lone Fe adatom at a step of Pt(100) whose edge runs along a close-packed row by transition-state theory on r2SCAN+rVV10 (remark: this method missed its lab check on barriers) → hopping rate per path for step descent at 25 °C 6.3e-10 s⁻¹, hopping rate per path for step descent at 100 °C 1.5e-05 s⁻¹, hopping rate per path for step descent at 250 °C 1.5 s⁻¹, hopping rate per path for step descent at 400 °C 910 s⁻¹
Mg monomer at an A step (square microfacet) on Au(111) by transition-state theory on PBEsol with r2SCAN+rVV10's prefactor (remark: the same calculation in r2SCAN+rVV10 missed its lab check on barriers; the adatom is metastable, as it's lower once it enters or rearranges the surface) → hopping rate per path for step descent at 25 °C 8.3e+06 s⁻¹, hopping rate per path for step descent at 100 °C 1.1e+08 s⁻¹, hopping rate per path for step descent at 250 °C 2.2e+09 s⁻¹, hopping rate per path for step descent at 400 °C 1.1e+10 s⁻¹
lone Ti adatom at a step of Ag(100) whose edge runs along a close-packed row by transition-state theory on r2SCAN+rVV10 (remark: this method missed its lab check on barriers; the adatom is metastable, as it's lower once it enters or rearranges the surface) → hopping rate per path for step descent at 25 °C 0.016 s⁻¹, hopping rate per path for step descent at 100 °C 13 s⁻¹, hopping rate per path for step descent at 250 °C 28000 s⁻¹, hopping rate per path for step descent at 400 °C 2e+06 s⁻¹
a single Mg adatom at an A step (with a square microfacet) of Al(111) by transition-state theory on PBEsol with r2SCAN+rVV10's prefactor (remark: the same calculation in r2SCAN+rVV10 missed its lab check on barriers) → hopping rate per path for step descent at 25 °C 4.3e+08 s⁻¹, hopping rate per path for step descent at 100 °C 2.4e+09 s⁻¹, hopping rate per path for step descent at 250 °C 1.8e+10 s⁻¹, hopping rate per path for step descent at 400 °C 5.3e+10 s⁻¹